At the r²SCAN+rVV10 level, Sr6AsN2I3 (No. 12) shows a m_e* (13° from [10−1]) of 0.51 m₀, a m_e* (6° from [101]) of 0.57 m₀ and an electron effective mass along [010] of 0.62 m₀.

According to r2SCAN, HfZrNi2Sn2 (No. 6) has an electron effective mass along [010] of 0.58 m₀ and an electron mass transverse to that direction of 0.59 m₀.

At the r2SCAN level, Zn2GaV3O11 (No. 2) shows a m_e* (8° from [101]) of 6.8 m₀, a m_e* (9° from [1−1−1]) of 9.4 m₀ and a m_e* (16° from [110]) of 17 m₀.

At the r²SCAN+rVV10 level, Tl2HfI4Cl2 (No. 12) shows an electron effective mass along [010] of 0.70 m₀, an electron effective mass at 6° from the c axis of 0.82 m₀ and a CB effective mass m_e* at 6° from the a* direction of 3.9 m₀.

According to r²SCAN+rVV10, SrLaPSe (R3m) has an electron mass m* in the basal (ab) plane of 0.41 m₀ and a c-axis electron effective mass of 0.38 m₀.

At the r²SCAN+rVV10 level, Li4Pm3TmTe8 (No. 166) shows an electron mass m* in the basal (ab) plane of 0.42 m₀ and a c-axis electron effective mass of 0.55 m₀.

According to r2SCAN, orthorhombic perovskite sodium magnesium trifluoride has a c-axis electron effective mass of 0.55 m₀, an electron effective mass along the a axis of 0.55 m₀ and an electron effective mass along [010] of 0.56 m₀.

According to r2SCAN, Rb2KNpO4 (No. 12) has an electron effective mass along [010] of 4.4 m₀.

At the r²SCAN+rVV10 level, C13H14O6 (No. 2) shows a conduction-band effective mass at 4° from the a axis of 1.7 m₀ and a m_e* at 4° from the (010) plane normal of 7.0 m₀.

At the r²SCAN+rVV10 level, C7H7N3O2 (No. 7) shows an electron effective mass at 6° from the c axis of 1.2 m₀, a CB effective mass m_e* at 6° from the a* direction of 7.5 m₀ and an electron effective mass along [010] of 9.5 m₀.

According to r2SCAN, SrAgF4 (No. 88) has an electron mass m* in the basal (ab) plane of 5.8 m₀ and a c-axis electron effective mass of 41 m₀.

At the r2SCAN level, Ba2ZnSi2O7 (No. 15) shows an electron effective mass at 11° from the c axis of 0.43 m₀, an electron effective mass along [010] of 0.44 m₀ and a CB effective mass m_e* at 11° from the a* direction of 0.45 m₀.

According to r2SCAN, CoPaUS4 (No. 2) has a m_e* (7° from [110]) of 4.5 m₀, a m_e* (15° from [1−10]) of 11 m₀ and an electron effective mass at 14° from the c axis of 14 m₀.

According to r2SCAN, bismuth magnesium titanate (No. 99) has an electron mass m* in the basal (ab) plane of 0.35 m₀ and a c-axis electron effective mass of 0.41 m₀.

According to r2SCAN, Rb2KAl3F12 (No. 166) has an electron mass m* in the basal (ab) plane of 0.53 m₀ and a c-axis electron effective mass of 0.57 m₀.

According to r2SCAN, Rb2IrTe3O12 (No. 12) has an electron effective mass at 6° from the c axis of 0.72 m₀, a CB effective mass m_e* at 6° from the a* direction of 2.7 m₀ and an electron effective mass along [010] of 3.6 m₀.